[DFT (r2SCAN)] Ba2InRuO6 (P-3m1): n(Ru 4d) per atom summed over filled states = 5.6, band center ε_4d − E_VBM of occupied Ru states = -4.17 eV, n(O 2p) per atom summed over filled states = 5.1, band center ε_2p − E_VBM of occupied O states = -2.57 eV
[r2SCAN+rVV10] HfCuBi (I4/mmm): n(Hf 5d) per atom summed over filled states = 3.2, barycentre of the filled part of the Hf 5d band referenced to the Fermi energy = -2.26 eV, n(Cu 3d) per atom summed over filled states = 9.7, barycentre of the filled part of the Cu 3d band referenced to the Fermi energy = -3.55 eV, n(Bi 6s) per atom summed over filled states = 1.8, barycentre of the filled part of the Bi 6s band referenced to the Fermi energy = -11.04 eV
[DFT (r2SCAN)] Pd5CdAs (P4/mmm): n(Pd 4d) per atom summed over filled states = 9.3, barycentre of the filled part of the Pd 4d band referenced to the Fermi energy = -2.59 eV, n(Cd 4d) per atom summed over filled states = 10, barycentre of the filled part of the Cd 4d band referenced to the Fermi energy = -8.49 eV, n(As 4s) per atom summed over filled states = 1.6, barycentre of the filled part of the As 4s band referenced to the Fermi energy = -12.13 eV
[DFT (r2SCAN)] TiFe14Al (Cmmm): n(Ti 3d) per atom summed over filled states = 3.0, barycentre of the filled part of the Ti 3d band referenced to the Fermi energy = -2.19 eV, n(Fe 3d) per atom summed over filled states = 6.8, barycentre of the filled part of the Fe 3d band referenced to the Fermi energy = -2.34 eV, n(Al 3p) per atom summed over filled states = 2.8, barycentre of the filled part of the Al 3p band referenced to the Fermi energy = -3.62 eV
[r2SCAN+rVV10] Ca2AcSnN (P4/mmm): n(Ac 6d) per atom summed over filled states = 2.1, barycentre of the filled part of the Ac 6d band referenced to the Fermi energy = -2.30 eV, n(Ac 5f) per atom summed over filled states = 0.4, barycentre of the filled part of the Ac 5f band referenced to the Fermi energy = -2.13 eV, n(Sn 5s) per atom summed over filled states = 1.4, barycentre of the filled part of the Sn 5s band referenced to the Fermi energy = -6.93 eV
[r2SCAN+U] FeAlO4 (I4_1md): n(Fe 3d) per atom summed over filled states = 5.6, barycentre of the filled part of the Fe 3d band referenced to the Fermi energy = -5.67 eV, n(Al 3p) per atom summed over filled states = 0.6, barycentre of the filled part of the Al 3p band referenced to the Fermi energy = -4.47 eV, n(O 2p) per atom summed over filled states = 4.9, barycentre of the filled part of the O 2p band referenced to the Fermi energy = -3.15 eV
[DFT (r2SCAN)] ScZr2Zn (I4/mmm): n(Sc 3d) per atom summed over filled states = 1.9, barycentre of the filled part of the Sc 3d band referenced to the Fermi energy = -1.33 eV, n(Zr 4d) per atom summed over filled states = 3.3, barycentre of the filled part of the Zr 4d band referenced to the Fermi energy = -1.30 eV, n(Zn 3d) per atom summed over filled states = 9.9, barycentre of the filled part of the Zn 3d band referenced to the Fermi energy = -7.28 eV
[DFT (r2SCAN)] Y2CoIrGa (Imm2): n(Y 4d) per atom summed over filled states = 2.1, barycentre of the filled part of the Y 4d band referenced to the Fermi energy = -2.40 eV, n(Co 3d) per atom summed over filled states = 7.8, barycentre of the filled part of the Co 3d band referenced to the Fermi energy = -1.86 eV, n(Ir 5d) per atom summed over filled states = 8.1, barycentre of the filled part of the Ir 5d band referenced to the Fermi energy = -2.83 eV
[r2SCAN+rVV10] K2CaCl4 (Pbam): n(K 3p) per atom summed over filled states = 6.0, band center ε_3p − E_VBM of occupied K states = -10.90 eV, n(Cl 3p) per atom summed over filled states = 5.8, band center ε_3p − E_VBM of occupied Cl states = -0.84 eV
[DFT (r2SCAN)] UPdAs2 (P4/nmm): n(U 6d) per atom summed over filled states = 2.8, n(U 5f) per atom summed over filled states = 2.9, barycentre of the filled part of the U 5f band referenced to the Fermi energy = -0.76 eV, n(Pd 4d) per atom summed over filled states = 9.2, barycentre of the filled part of the Pd 4d band referenced to the Fermi energy = -3.13 eV, n(As 4s) per atom summed over filled states = 1.5
[r2SCAN+rVV10] (NH4)2Mg3(SO4)3(OH)2·2H2O (Cmc2_1): n(N 2p) per atom summed over filled states = 4.2, band center ε_2p − E_VBM of occupied N states = -7.07 eV, n(H 1s) per atom summed over filled states = 0.4, band center ε_1s − E_VBM of occupied H states = -6.99 eV, n(S 3p) per atom summed over filled states = 1.2, band center ε_3p − E_VBM of occupied S states = -6.02 eV
[r2SCAN+rVV10] HfZrSe4 (C2/m): n(Hf 5d) per atom summed over filled states = 2.7, n(Zr 4d) per atom summed over filled states = 2.6, n(Se 4p) per atom summed over filled states = 4.5, band center ε_4p − E_VBM of occupied Se states = -2.52 eV
[DFT (r2SCAN)] TaNbGa2 (Pmc21): n(Ga 4p) per atom summed over filled states = 2.3, barycentre of the filled part of the Ga 4p band referenced to the Fermi energy = -3.65 eV
[DFT (r2SCAN)] MgPtAsO6 (P-31c): n(Pt 5d) per atom summed over filled states = 7.4, barycentre of the filled part of the Pt 5d band referenced to the Fermi energy = -4.26 eV, n(As 4s) per atom summed over filled states = 0.7, barycentre of the filled part of the As 4s band referenced to the Fermi energy = -9.74 eV, n(As 4p) per atom summed over filled states = 1.1, barycentre of the filled part of the As 4p band referenced to the Fermi energy = -6.16 eV
[DFT (r2SCAN)] SrCeV2O8 (I-4m2): n(Ce 5d) per atom summed over filled states = 1.3, band center ε_5d − E_VBM of occupied Ce states = -2.70 eV, n(Ce 4f) per atom summed over filled states = 0.8, band center ε_4f − E_VBM of occupied Ce states = -1.32 eV, n(V 3d) per atom summed over filled states = 2.9, band center ε_3d − E_VBM of occupied V states = -2.82 eV
[DFT (r2SCAN)] Y3MoC3 (Cmcm): n(Y 4d) per atom summed over filled states = 1.8, n(Mo 4d) per atom summed over filled states = 4.9, n(C 2p) per atom summed over filled states = 3.3, barycentre of the filled part of the C 2p band referenced to the Fermi energy = -2.48 eV
[DFT (r2SCAN)] PbHg2O4 (C2/m): n(Pb 6s) per atom summed over filled states = 1.0, band center ε_6s − E_VBM of occupied Pb states = -6.97 eV, n(Pb 6p) per atom summed over filled states = 0.9, band center ε_6p − E_VBM of occupied Pb states = -3.45 eV, n(Hg 5d) per atom summed over filled states = 9.7, band center ε_5d − E_VBM of occupied Hg states = -5.45 eV
[r2SCAN+rVV10] Li2Tl2USe4 (C2/m): n(Se 4p) per atom summed over filled states = 4.6, band center ε_4p − E_VBM of occupied Se states = -2.48 eV
[DFT (r2SCAN)] YPd2AgGa2 (P-3m1): n(Ga 4s) per atom summed over filled states = 1.2, barycentre of the filled part of the Ga 4s band referenced to the Fermi energy = -6.76 eV, n(Ga 4p) per atom summed over filled states = 2.3, barycentre of the filled part of the Ga 4p band referenced to the Fermi energy = -3.05 eV
[DFT (r2SCAN)] KPaV2O8 (P-3m1): n(K 3p) per atom summed over filled states = 6.0, band center ε_3p − E_VBM of occupied K states = -10.93 eV, n(Pa 6d) per atom summed over filled states = 1.5, band center ε_6d − E_VBM of occupied Pa states = -2.87 eV, n(Pa 5f) per atom summed over filled states = 1.5, band center ε_5f − E_VBM of occupied Pa states = -1.86 eV
[DFT (r2SCAN)] La2NiIrZn4 (Amm2): n(Ir 5d) per atom summed over filled states = 8.3, barycentre of the filled part of the Ir 5d band referenced to the Fermi energy = -2.54 eV, n(Zn 3d) per atom summed over filled states = 9.9, barycentre of the filled part of the Zn 3d band referenced to the Fermi energy = -7.23 eV
[DFT (r2SCAN)] YIr2Ga2 (P4/nmm): n(Y 4d) per atom summed over filled states = 1.8, barycentre of the filled part of the Y 4d band referenced to the Fermi energy = -2.93 eV, n(Ir 5d) per atom summed over filled states = 8.1, barycentre of the filled part of the Ir 5d band referenced to the Fermi energy = -2.71 eV, n(Ga 4s) per atom summed over filled states = 1.1, barycentre of the filled part of the Ga 4s band referenced to the Fermi energy = -7.31 eV
[r2SCAN+U] CaMoF6 (R-3): n(Mo 4d) per atom summed over filled states = 3.4, band center ε_4d − E_VBM of occupied Mo states = -3.82 eV, n(F 2p) per atom summed over filled states = 5.6, band center ε_2p − E_VBM of occupied F states = -4.17 eV
[DFT (r2SCAN)] TmBi2O4I (P4/mmm): n(O 2p) per atom summed over filled states = 5.0, band center ε_2p − E_VBM of occupied O states = -2.87 eV, n(I 5p) per atom summed over filled states = 5.5, band center ε_5p − E_VBM of occupied I states = -1.58 eV